Relaxed structures from a DFT study of Mg on Si's site next to Si on C's site in SiC (P63mc)

They can include metastable forms and reference structures, such as a clean host or a free molecule. Learned potentials proposed many of the starting structures, and made any amorphous part.

A periodic cell (C199MgSi200, charge -1, net moment 1 μB), relaxed in HSE06:
400
Lattice="15.3638 0 0 -7.6819 13.3055 0 0 0 20.1123" pbc="T T T"
Si 0.001 0 -0.001
Si 3.073 0 -0.001
Si 6.144 0 -0.001
Si 9.219 0.001 -0.001
Si 12.29 0.001 -0.001
Si -1.538 2.662 0.001
Si 1.537 2.661 -0.001
Si 4.609 2.661 -0.001
Si 7.683 2.662 0.001
Si 10.755 2.662 0
Si -3.073 5.322 0
Si -0.001 5.323 -0.001
Si 6.147 5.323 -0.001
Si 9.219 5.322 0
Si -4.609 7.982 0.001
Si -1.537 7.983 -0.001
Si 1.536 7.984 -0.001
Si 4.609 7.984 -0.001
Si 7.682 7.983 -0.001
Si -6.145 10.646 -0.001
Si -3.073 10.646 -0.001
Si 3.073 10.645 -0.001
C 0.001 0 1.885
C 3.073 0 1.884
C 6.144 0 1.885
C 9.219 0.001 1.883
C 12.29 0.001 1.883
C -1.537 2.662 1.885
C 1.537 2.661 1.885
C 4.608 2.661 1.885
C 7.683 2.662 1.885
C 10.755 2.662 1.885
C -3.073 5.323 1.885
C -0.001 5.323 1.883
C 3.073 5.324 1.88
C 6.147 5.323 1.883
C 9.219 5.323 1.885
C -4.609 7.983 1.885
C -1.536 7.983 1.883
C 1.537 7.984 1.883
C 4.609 7.984 1.883
C 7.682 7.983 1.883
C -6.145 10.646 1.885
C -3.073 10.646 1.885
C 0.002 10.644 1.88
C 3.073 10.645 1.883
C 6.144 10.644 1.88
Si -0.001 1.775 2.513
Si 3.073 1.771 2.519
Si 6.146 1.775 2.513
Si 9.218 1.774 2.515
Si 12.291 1.774 2.515
Si -1.536 4.436 2.515
Si 1.537 4.438 2.509
Si 4.609 4.438 2.509
Si 7.682 4.436 2.515
Si 10.755 4.436 2.516
Si -3.073 7.097 2.515
Si 0.001 7.097 2.513
Si 3.073 7.097 2.513
Si 6.145 7.097 2.513
Si 9.218 7.097 2.515
Si -4.609 9.757 2.513
Si -1.534 9.757 2.509
Si 1.537 9.758 2.513
Si 4.609 9.758 2.513
Si 7.68 9.757 2.51
Si -6.142 12.421 2.519
Si -3.076 12.421 2.519
Si 0.002 12.417 2.509
Si 3.073 12.418 2.513
Si 6.144 12.417 2.509
C -0.001 1.775 4.401
C 3.073 1.771 4.412
C 6.147 1.775 4.401
C 9.218 1.774 4.405
C 12.291 1.774 4.405
C -1.536 4.436 4.405
C 1.537 4.442 4.395
C 4.609 4.442 4.395
C 7.682 4.436 4.405
C 10.755 4.436 4.405
C -3.072 7.097 4.405
C 0.001 7.098 4.401
C 3.073 7.098 4.403
C 6.144 7.098 4.401
C 9.218 7.097 4.405
C -4.609 9.756 4.401
C -1.531 9.755 4.395
C 1.538 9.757 4.403
C 4.608 9.757 4.403
C 7.676 9.755 4.395
C -6.143 12.421 4.412
C -3.076 12.421 4.412
C 0.005 12.415 4.395
C 3.073 12.417 4.401
C 6.14 12.415 4.395
Si -1.536 2.661 5.03
Si 1.536 2.671 5.017
Si 4.61 2.671 5.017
Si 7.681 2.661 5.03
Si 10.755 2.661 5.028
Si -3.072 5.323 5.028
Si 0.001 5.325 5.025
Si 3.073 5.325 5.025
Si 6.144 5.325 5.025
Si 9.218 5.323 5.028
Si -4.609 7.985 5.03
Si -1.534 7.984 5.025
Si 1.537 7.984 5.027
Si 4.609 7.984 5.027
Si 7.68 7.984 5.025
Si -3.065 10.64 5.017
Si 0.002 10.644 5.025
Si 3.073 10.644 5.027
Si 6.144 10.644 5.025
Si 9.211 10.64 5.017
Si -1.528 13.302 5.017
Si 1.538 13.304 5.025
Si 4.608 13.304 5.025
Si 7.674 13.302 5.017
Si 3.073 0.001 5.066
C -1.537 2.662 6.913
C 1.531 2.688 6.887
C 4.614 2.688 6.887
C 7.683 2.662 6.913
C 10.755 2.661 6.912
C -3.073 5.323 6.912
C -0.001 5.329 6.907
C 3.073 5.327 6.91
C 6.146 5.329 6.907
C 9.218 5.323 6.912
C -4.609 7.983 6.913
C -1.531 7.98 6.907
C 1.538 7.984 6.911
C 4.608 7.984 6.911
C 7.677 7.98 6.907
C -3.053 10.627 6.887
C 0.004 10.643 6.91
C 3.073 10.643 6.911
C 6.142 10.643 6.91
C 9.198 10.627 6.887
C -1.511 13.297 6.887
C 1.542 13.303 6.907
C 4.604 13.303 6.907
C 7.657 13.297 6.887
C 3.073 0.001 6.976
Si 1.459 0.932 7.529
Si 4.687 0.932 7.528
Si 7.693 0.885 7.547
Si 10.755 0.886 7.54
Si 13.816 0.885 7.547
Si 3.073 3.55 7.539
Si 9.219 3.549 7.543
Si 12.291 3.549 7.543
Si -0.004 3.56 7.547
Si 6.149 3.56 7.547
Si -1.535 6.211 7.54
Si 1.536 6.211 7.542
Si 4.609 6.211 7.542
Si 7.68 6.211 7.54
Si 10.755 6.209 7.543
Si -3.065 8.862 7.547
Si 0.001 8.87 7.542
Si 3.073 8.871 7.542
Si 6.144 8.87 7.542
Si 9.211 8.862 7.547
Si -4.609 11.442 7.529
Si -1.535 11.531 7.539
Si 1.538 11.531 7.542
Si 4.608 11.531 7.542
Si 7.681 11.531 7.539
Mg 3.073 0.001 9.382
C 7.733 0.885 9.434
C 10.755 0.889 9.429
C 13.777 0.885 9.434
C 1.312 1.017 9.356
C 4.834 1.017 9.356
C -0.023 3.594 9.434
C 3.073 3.55 9.431
C 6.169 3.594 9.434
C 9.223 3.551 9.433
C 12.287 3.551 9.433
C -1.538 6.209 9.429
C 1.536 6.214 9.434
C 4.609 6.214 9.434
C 7.683 6.209 9.429
C 10.755 6.204 9.433
C -3.045 8.828 9.434
C 9.191 8.828 9.434
C 0.004 8.868 9.434
C 3.073 8.871 9.434
C 6.141 8.868 9.434
C -4.609 11.273 9.356
C -1.535 11.531 9.431
C 1.54 11.53 9.434
C 4.605 11.53 9.434
C 7.681 11.531 9.431
Si 6.179 0.018 10.042
Si 15.33 0.018 10.042
Si 1.504 2.682 10.042
Si 4.641 2.682 10.042
Si 7.685 2.663 10.049
Si 13.824 2.663 10.049
Si 10.755 7.98 10.049
Si -3.071 10.607 10.042
Si 9.217 10.607 10.042
Si 9.237 0.001 10.054
Si 12.272 0.001 10.054
Si 10.755 2.662 10.051
Si -3.073 5.323 10.051
Si -0.01 5.339 10.054
Si 3.073 5.321 10.053
Si 6.155 5.339 10.054
Si 9.218 5.323 10.051
Si -1.527 7.967 10.054
Si 1.538 7.985 10.055
Si 4.607 7.985 10.055
Si 7.673 7.967 10.054
Si -0.001 10.646 10.053
Si 3.073 10.643 10.055
Si 6.147 10.646 10.053
Si 3.073 0 11.78
C 6.236 0.002 11.941
C 9.246 0 11.943
C 12.264 0 11.943
C 15.273 0.002 11.941
C 1.489 2.739 11.941
C 4.656 2.739 11.941
C 7.688 2.665 11.941
C 10.755 2.664 11.94
C 13.821 2.665 11.941
C -0.014 5.347 11.943
C 3.073 5.335 11.944
C 6.159 5.346 11.943
C 9.22 5.322 11.94
C 12.289 5.322 11.94
C -1.522 7.96 11.943
C 1.538 7.985 11.944
C 4.608 7.985 11.944
C 7.668 7.96 11.943
C 10.755 7.976 11.941
C -3.029 10.565 11.941
C 0.01 10.639 11.944
C 3.073 10.643 11.944
C 6.135 10.639 11.944
C 9.175 10.565 11.941
Si -0.006 1.778 12.571
Si 6.152 1.778 12.571
Si 9.222 1.775 12.567
Si 12.287 1.775 12.567
Si 3.073 2.005 12.604
Si -1.538 4.439 12.567
Si 7.684 4.439 12.567
Si 10.755 4.436 12.566
Si 1.512 4.477 12.57
Si 4.634 4.477 12.57
Si -3.071 7.093 12.567
Si 0.002 7.098 12.574
Si 3.073 7.102 12.57
Si 6.144 7.098 12.574
Si 9.217 7.093 12.567
Si -1.513 9.716 12.57
Si 7.658 9.716 12.57
Si -4.609 9.75 12.571
Si 1.541 9.755 12.57
Si 4.604 9.755 12.57
Si -6.345 12.304 12.604
Si -2.874 12.304 12.604
Si 0.048 12.419 12.57
Si 3.073 12.417 12.574
Si 6.097 12.419 12.57
C 0.001 1.774 14.468
C 3.073 1.811 14.489
C 6.145 1.774 14.468
C 9.219 1.774 14.463
C 12.29 1.774 14.463
C -1.536 4.437 14.463
C 1.533 4.447 14.467
C 4.613 4.447 14.466
C 7.682 4.437 14.463
C 10.755 4.436 14.461
C -3.072 7.096 14.463
C 0.002 7.098 14.468
C 3.073 7.1 14.464
C 6.144 7.098 14.468
C 9.217 7.096 14.463
C -1.528 9.749 14.467
C 7.674 9.749 14.467
C -4.609 9.759 14.468
C 1.539 9.756 14.464
C 4.606 9.756 14.464
C -6.177 12.401 14.489
C -3.041 12.401 14.489
C 0.012 12.416 14.466
C 3.073 12.417 14.468
C 6.133 12.416 14.466
Si 3.073 0 15.042
Si 6.161 0 15.095
Si 9.222 0.001 15.087
Si 12.287 0.001 15.087
Si 15.348 0 15.095
Si -1.537 2.662 15.083
Si 1.529 2.675 15.095
Si 4.617 2.675 15.095
Si 7.682 2.662 15.083
Si 10.755 2.662 15.082
Si -3.073 5.322 15.082
Si -0.002 5.326 15.087
Si 3.073 5.327 15.085
Si 6.148 5.326 15.087
Si 9.219 5.322 15.082
Si -4.609 7.983 15.083
Si -1.535 7.98 15.087
Si 1.537 7.984 15.085
Si 4.608 7.984 15.085
Si 7.68 7.98 15.087
Si -3.065 10.632 15.095
Si 0.004 10.642 15.085
Si 3.073 10.644 15.085
Si 6.141 10.642 15.085
Si 9.21 10.632 15.095
C 3.073 0 16.949
C 6.151 0.002 16.979
C 9.22 0.002 16.974
C 12.29 0.002 16.974
C 15.358 0.002 16.979
C -1.538 2.662 16.972
C 1.532 2.666 16.979
C 4.614 2.666 16.979
C 7.683 2.662 16.972
C 10.755 2.662 16.97
C -3.073 5.322 16.97
C -0.002 5.323 16.974
C 3.073 5.324 16.972
C 6.148 5.323 16.974
C 9.219 5.322 16.97
C -4.609 7.982 16.972
C -1.537 7.982 16.974
C 1.537 7.984 16.972
C 4.609 7.984 16.972
C 7.683 7.982 16.974
C -3.071 10.639 16.979
C 0.001 10.644 16.972
C 3.073 10.645 16.972
C 6.144 10.644 16.972
C 9.217 10.639 16.979
Si 1.538 0.887 17.593
Si 4.608 0.887 17.593
Si 7.684 0.89 17.603
Si 10.755 0.889 17.6
Si 13.825 0.89 17.603
Si -0.003 3.55 17.603
Si 3.073 3.55 17.601
Si 6.149 3.55 17.603
Si 9.219 3.549 17.598
Si 12.29 3.549 17.598
Si -1.538 6.209 17.6
Si 1.536 6.21 17.599
Si 4.61 6.21 17.599
Si 7.683 6.209 17.6
Si 10.755 6.209 17.598
Si -3.073 8.868 17.603
Si 0 8.87 17.599
Si 3.073 8.871 17.599
Si 6.146 8.87 17.599
Si 9.219 8.868 17.603
Si -4.609 11.534 17.593
Si -1.535 11.531 17.601
Si 1.537 11.532 17.599
Si 4.609 11.532 17.599
Si 7.681 11.531 17.601
C 1.538 0.887 19.487
C 4.608 0.887 19.487
C 7.683 0.889 19.494
C 10.755 0.889 19.491
C 13.827 0.889 19.494
C -0.001 3.549 19.494
C 3.073 3.549 19.491
C 6.147 3.549 19.494
C 9.219 3.549 19.491
C 12.29 3.549 19.491
C -1.538 6.209 19.491
C 1.536 6.21 19.49
C 4.61 6.21 19.49
C 7.683 6.209 19.491
C 10.755 6.209 19.491
C -3.073 8.87 19.494
C 0 8.87 19.49
C 3.073 8.871 19.49
C 6.146 8.87 19.49
C 9.219 8.87 19.494
C -4.609 11.533 19.487
C -1.536 11.532 19.491
C 1.537 11.532 19.49
C 4.609 11.532 19.49
C 7.681 11.532 19.491
Si 3.073 5.324 20.11
Si 0.001 10.644 20.11
Si 6.145 10.644 20.11

A periodic cell (C199MgSi200, charge +3, net moment 1 μB), relaxed in DD-r2SCAN (15.1% exact exchange):
400
Lattice="15.3472 0 0 -7.6736 13.291 0 0 0 20.0951" pbc="T T T"
Si 3.069 0 0.004
Si 6.141 0 0.004
Si 9.211 0 0.001
Si 12.274 0 0.001
Si 15.344 0 0.004
Si -1.537 2.661 0.001
Si 1.535 2.66 0.001
Si 4.603 2.66 0.001
Si 7.676 2.661 0.001
Si 10.743 2.661 0
Si -3.07 5.318 -0.001
Si 9.208 5.318 -0.001
Si -1.532 7.972 0
Si 7.671 7.972 0
Si 10.743 7.972 0.003
Si -3.067 10.631 0.005
Si 0.004 10.63 -0.001
Si 6.134 10.63 -0.001
Si 9.206 10.631 0.005
C 0 0 1.89
C 3.069 0.001 1.892
C 6.139 0 1.89
C 9.21 0.001 1.883
C 12.275 0.001 1.883
C -1.537 2.661 1.884
C 1.535 2.659 1.888
C 4.603 2.659 1.888
C 7.675 2.661 1.884
C 10.743 2.66 1.884
C -3.07 5.318 1.883
C -0.001 5.318 1.881
C 3.069 5.318 1.879
C 6.139 5.318 1.881
C 9.208 5.318 1.883
C -4.604 7.974 1.886
C -1.534 7.974 1.883
C 1.535 7.974 1.881
C 4.603 7.974 1.881
C 7.672 7.974 1.883
C -6.14 10.635 1.892
C -3.069 10.635 1.892
C 0.002 10.631 1.882
C 3.069 10.632 1.882
C 6.136 10.631 1.882
Si -0.005 1.776 2.503
Si 3.069 1.773 2.506
Si 6.143 1.776 2.503
Si 9.21 1.774 2.508
Si 12.276 1.774 2.508
Si -1.536 4.433 2.508
Si 1.534 4.437 2.501
Si 4.604 4.437 2.501
Si 7.674 4.433 2.508
Si 10.743 4.432 2.509
Si -3.069 7.088 2.508
Si 0.001 7.089 2.506
Si 3.069 7.09 2.505
Si 6.137 7.089 2.506
Si 9.207 7.088 2.508
Si -4.604 9.743 2.506
Si -1.529 9.744 2.503
Si 1.537 9.745 2.506
Si 4.601 9.745 2.506
Si 7.668 9.744 2.503
Si -6.139 12.407 2.508
Si -3.07 12.407 2.508
Si 0.006 12.402 2.502
Si 3.069 12.403 2.507
Si 6.132 12.402 2.502
C -0.005 1.776 4.396
C 3.069 1.774 4.418
C 6.143 1.776 4.396
C 9.209 1.773 4.4
C 12.276 1.773 4.4
C -1.536 4.434 4.4
C 1.534 4.439 4.392
C 4.604 4.439 4.392
C 7.674 4.434 4.4
C 10.743 4.433 4.401
C -3.069 7.091 4.401
C 0.001 7.09 4.399
C 3.069 7.09 4.398
C 6.137 7.09 4.399
C 9.207 7.091 4.401
C -4.604 9.747 4.399
C -1.529 9.746 4.395
C 1.537 9.745 4.398
C 4.601 9.745 4.398
C 7.667 9.746 4.395
C -6.137 12.41 4.421
C -3.072 12.41 4.421
C 0.008 12.401 4.392
C 3.069 12.403 4.398
C 6.131 12.401 4.392
Si 3.069 0.007 4.998
Si 6.161 0.002 4.99
Si 9.214 0.001 5.012
Si 12.271 0.001 5.012
Si 15.325 0.002 4.99
Si 1.523 2.676 4.992
Si 4.615 2.676 4.992
Si 7.681 2.664 5.014
Si 10.743 2.662 5.017
Si 13.805 2.664 5.014
Si -3.071 5.318 5.018
Si -0.003 5.322 5.014
Si 3.069 5.323 5.012
Si 6.142 5.322 5.014
Si 9.209 5.318 5.018
Si -1.532 7.972 5.014
Si 1.536 7.975 5.016
Si 4.602 7.975 5.016
Si 7.67 7.972 5.014
Si 10.743 7.97 5.013
Si -3.06 10.62 4.994
Si 0.008 10.63 5.01
Si 3.069 10.632 5.016
Si 6.13 10.63 5.01
Si 9.199 10.62 4.994
C 9.217 -0.001 6.901
C 12.269 -0.001 6.901
C 1.523 2.689 6.879
C 4.616 2.689 6.879
C 7.678 2.663 6.904
C 10.743 2.662 6.904
C 13.807 2.663 6.904
C -3.07 5.321 6.906
C -0.002 5.324 6.903
C 3.069 5.318 6.901
C 6.14 5.324 6.903
C 9.208 5.321 6.906
C -4.604 7.976 6.905
C -1.53 7.974 6.903
C 1.536 7.974 6.904
C 4.602 7.974 6.904
C 7.668 7.974 6.903
C -3.049 10.618 6.886
C 0.007 10.631 6.9
C 3.069 10.631 6.903
C 6.131 10.631 6.9
C 9.187 10.618 6.886
C -1.496 13.285 6.875
C 7.634 13.285 6.875
C 3.069 0.011 7.029
Si -4.604 11.399 7.447
Si 7.707 0.896 7.526
Si 10.743 0.892 7.529
Si 13.779 0.896 7.526
Si 1.397 0.959 7.452
Si 4.742 0.959 7.452
Si -0.02 3.566 7.53
Si 3.069 3.558 7.523
Si 6.158 3.566 7.53
Si 9.214 3.552 7.532
Si 12.272 3.552 7.532
Si -1.536 6.203 7.532
Si 1.534 6.206 7.531
Si 4.604 6.206 7.531
Si 7.674 6.203 7.532
Si 10.743 6.201 7.534
Si -3.061 8.838 7.523
Si 9.199 8.838 7.523
Si 0.006 8.858 7.53
Si 3.069 8.86 7.532
Si 6.132 8.858 7.53
Si -1.512 11.515 7.515
Si 1.542 11.519 7.53
Si 4.596 11.519 7.53
Si 7.65 11.515 7.515
Si 3.069 0.059 8.994
C 1.497 0.892 9.37
C 4.641 0.892 9.37
C 7.682 0.89 9.419
C 10.743 0.895 9.419
C 13.803 0.89 9.419
C 0.002 3.541 9.423
C 3.069 3.533 9.415
C 6.136 3.541 9.423
C 9.209 3.552 9.424
C 12.276 3.552 9.424
C -1.533 6.203 9.424
C 1.536 6.198 9.423
C 4.602 6.198 9.423
C 7.671 6.203 9.424
C 10.743 6.213 9.427
C -3.066 8.86 9.421
C 0.004 8.86 9.423
C 3.069 8.86 9.424
C 6.134 8.86 9.423
C 9.205 8.861 9.421
C -4.604 11.508 9.365
C -1.518 11.522 9.41
C 1.54 11.522 9.422
C 4.598 11.522 9.422
C 7.657 11.522 9.41
Si 9.221 0.002 10.045
Si 12.264 0.002 10.045
Si 1.536 2.664 10.037
Si 4.602 2.664 10.037
Si 7.681 2.666 10.047
Si 10.743 2.666 10.046
Si 13.805 2.666 10.047
Si -3.07 5.322 10.048
Si 0.001 5.317 10.046
Si 3.069 5.316 10.043
Si 6.137 5.317 10.046
Si 9.208 5.322 10.048
Si -1.522 7.969 10.045
Si 1.54 7.97 10.045
Si 4.599 7.97 10.045
Si 7.661 7.969 10.045
Si -3.015 10.613 10.007
Si 0.023 10.627 10.044
Si 3.069 10.629 10.047
Si 6.115 10.627 10.044
Si 9.153 10.613 10.007
Si -1.5 13.283 10.036
Si 7.638 13.283 10.036
Si -4.604 7.977 10.051
Mg -4.604 12.504 11.24
C 6.243 0.022 11.924
C 9.236 0.009 11.927
C 12.249 0.009 11.927
C 15.242 0.022 11.924
C 1.533 2.611 11.919
C 4.605 2.611 11.919
C 7.686 2.671 11.929
C 10.743 2.671 11.929
C 13.799 2.671 11.929
C -3.073 5.331 11.931
C 0.001 5.307 11.929
C 3.069 5.296 11.926
C 6.137 5.307 11.929
C 9.211 5.331 11.931
C -4.604 8.004 11.933
C -1.535 7.98 11.927
C 1.537 7.966 11.929
C 4.601 7.966 11.929
C 7.674 7.98 11.927
C 0.011 10.635 11.929
C 3.069 10.63 11.931
C 6.128 10.636 11.929
C -6.13 10.689 11.919
C -3.079 10.688 11.919
Si -0.037 1.785 12.571
Si 3.069 1.769 12.6
Si 6.175 1.785 12.571
Si 9.22 1.781 12.565
Si 12.266 1.781 12.565
Si -1.544 4.439 12.564
Si 1.537 4.42 12.564
Si 4.601 4.42 12.564
Si 7.682 4.439 12.564
Si 10.743 4.441 12.563
Si -3.071 7.097 12.566
Si 0.007 7.084 12.565
Si 3.069 7.077 12.562
Si 6.131 7.084 12.565
Si 9.209 7.097 12.566
Si -1.51 9.743 12.566
Si 1.544 9.735 12.564
Si 4.594 9.735 12.564
Si 7.648 9.743 12.566
Si -4.604 9.757 12.591
Si 0.072 12.404 12.57
Si 3.069 12.402 12.566
Si 6.066 12.404 12.57
Si -6.429 12.393 12.734
Si -2.779 12.393 12.734
C -1.538 4.432 14.45
C 1.535 4.416 14.446
C 4.603 4.416 14.446
C 7.676 4.432 14.45
C 10.743 4.435 14.45
C 0.001 7.084 14.449
C 3.069 7.078 14.448
C 6.137 7.084 14.449
C -1.534 9.748 14.448
C 1.536 9.741 14.45
C 4.602 9.741 14.45
C 7.673 9.748 14.448
C 3.069 1.75 14.456
C -0.009 1.768 14.456
C 6.148 1.768 14.456
C 9.211 1.774 14.451
C 12.274 1.774 14.451
C -3.071 7.095 14.451
C 9.209 7.095 14.451
C -4.604 9.762 14.464
C -6.175 12.401 14.534
C -3.034 12.401 14.534
C 0.012 12.405 14.456
C 3.069 12.402 14.453
C 6.126 12.405 14.456
Si 6.181 0.015 15.126
Si 9.219 0.005 15.083
Si 12.266 0.005 15.083
Si 15.305 0.015 15.126
Si 1.523 2.653 15.082
Si 4.615 2.653 15.082
Si 7.684 2.664 15.08
Si 10.743 2.664 15.077
Si 13.801 2.664 15.08
Si -3.072 5.319 15.076
Si -0.002 5.312 15.074
Si 3.069 5.308 15.074
Si 6.14 5.312 15.074
Si 9.21 5.319 15.076
Si -1.532 7.968 15.076
Si 1.537 7.968 15.075
Si 4.602 7.968 15.075
Si 7.67 7.968 15.076
Si 10.743 7.972 15.083
Si -3.058 10.612 15.113
Si 0.009 10.63 15.081
Si 3.069 10.63 15.077
Si 6.129 10.63 15.081
Si 9.196 10.612 15.113
Si -4.604 13.285 15.101
C 6.151 0.003 16.985
C 9.21 0.002 16.961
C 12.275 0.002 16.961
C 15.335 0.003 16.985
C 1.535 2.652 16.957
C 4.604 2.652 16.957
C 7.676 2.659 16.959
C 10.743 2.661 16.957
C 13.81 2.659 16.959
C -3.07 5.319 16.955
C 0.001 5.313 16.953
C 3.069 5.311 16.953
C 6.137 5.313 16.953
C 9.208 5.319 16.955
C -4.604 7.976 16.96
C -1.534 7.974 16.956
C 1.535 7.972 16.954
C 4.603 7.972 16.954
C 7.672 7.974 16.956
C -3.067 10.627 16.977
C 0.001 10.632 16.958
C 3.069 10.631 16.956
C 6.137 10.632 16.958
C 9.205 10.627 16.977
C -4.604 13.285 16.969
Si 1.531 0.885 17.599
Si 4.607 0.885 17.599
Si 7.685 0.892 17.602
Si 10.743 0.89 17.591
Si 13.801 0.892 17.602
Si -0.002 3.544 17.588
Si 3.069 3.542 17.587
Si 6.14 3.544 17.588
Si 9.21 3.548 17.588
Si 12.275 3.548 17.588
Si -1.534 6.201 17.585
Si 1.535 6.2 17.584
Si 4.603 6.2 17.584
Si 7.672 6.201 17.585
Si 10.743 6.202 17.588
Si -3.067 8.852 17.598
Si 0.003 8.857 17.586
Si 3.069 8.859 17.585
Si 6.136 8.857 17.586
Si 9.206 8.852 17.598
Si -4.604 11.512 17.602
Si -1.528 11.515 17.6
Si 1.538 11.519 17.588
Si 4.601 11.519 17.588
Si 7.666 11.515 17.6
C 1.535 0.885 19.483
C 4.604 0.885 19.483
C 7.676 0.888 19.485
C 10.743 0.889 19.476
C 13.809 0.888 19.485
C 0 3.543 19.475
C 3.069 3.542 19.474
C 6.138 3.543 19.475
C 9.208 3.546 19.475
C 12.277 3.546 19.475
C -1.534 6.202 19.472
C 1.535 6.201 19.471
C 4.604 6.201 19.471
C 7.673 6.202 19.472
C 10.743 6.203 19.475
C -3.069 8.859 19.482
C 0 8.86 19.473
C 3.069 8.86 19.472
C 6.138 8.86 19.473
C 9.207 8.859 19.482
C -4.604 11.518 19.485
C -1.533 11.518 19.482
C 1.535 11.52 19.475
C 4.603 11.52 19.475
C 7.672 11.518 19.482
Si 0 5.317 20.092
Si 3.069 5.317 20.09
Si 6.138 5.317 20.092
Si 1.536 7.973 20.092
Si 4.603 7.973 20.092
Si 3.069 10.632 20.093
